Simulation summary

Within PBEsol, the V(Ba)[0] defect in Ba2CaMoO6 [C2/m] (30-atom host supercell) is found to have a calculated largest gap near EF of 2.263 eV and a calculated electronic gap between occupied and empty levels of 0.000 eV.
Within r2SCAN+rVV10, KCrSeTe [R3m] is found to have a calculated largest gap near EF of 0.808 eV and a calculated electronic gap between occupied and empty levels of 0.808 eV.
Mg2Cd3STe4 [Cm] was studied in DD-PBE0, where its calculated largest gap near EF equals 2.056 eV and its calculated electronic gap between occupied and empty levels equals 2.056 eV.
Within TASK, Mg2Zn5Te7 [Imm2] is found to have a calculated largest gap near EF of 2.950 eV and a calculated electronic gap between occupied and empty levels of 2.950 eV.
The O(i)[0] defect in In5GaP4As2 [P3m1] (36-atom host supercell) was studied in r2SCAN0, where its calculated largest gap near EF equals 2.080 eV and its calculated electronic gap between occupied and empty levels equals 2.080 eV.
Within HSE06, the Pt(Ta) defect in double perovskite strontium aluminum tantalate [Fm-3m] (site fraction 1/4) (remark: doubtful: the cells may be in different spin or electronic states, so their differences needn't come from the stated change) is found to have a calculated largest gap near EF of 3.000 eV and a calculated electronic gap between occupied and empty levels of 0.875 eV.
Within HSE06, the In(Pb) defect (site 1 of 3) in Pb5SnTe6 [P-3m1] (site fraction 1/15) is found to have a calculated largest gap near EF of 0.517 eV and a calculated electronic gap between occupied and empty levels of 0.000 eV.
In5AlAs6 [Pm] was studied in HSE06, where its calculated largest gap near EF equals 0.710 eV and its calculated electronic gap between occupied and empty levels equals 0.710 eV.
Within PBEsol, the Li(Cu) defect in a sheet of copper germanate (site fraction 1/6) is found to have a calculated largest gap near EF of 0.866 eV and a calculated electronic gap between occupied and empty levels of 0.000 eV.
Within HSE06, the Ge(Sn)[0] defect (3-fold site) in SnGe3S2Se2 [Cm] (32-atom host supercell) is found to have a calculated largest gap near EF of 1.434 eV and a calculated electronic gap between occupied and empty levels of 1.434 eV.
Within HSE06, the V(Lu)[0] defect in YLuSc2O6 [R3] (40-atom host supercell) is found to have a calculated largest gap near EF of 4.052 eV, a calculated electronic gap between occupied and empty levels of 1.907 eV, a M_tot per cell of 3 μ_B and a largest atomic spin magnetic moment of 0.742 μ_B.
The V(Bi)[0] defect in Na3Ba3PBi2 [P31m] (27-atom host supercell) was studied in r2SCAN (remark: doubtful: the moment doesn't fit the electron count, so bands are partly filled on this k-mesh), where its calculated largest gap near EF equals 0.381 eV and its calculated electronic gap between occupied and empty levels equals 0.000 eV.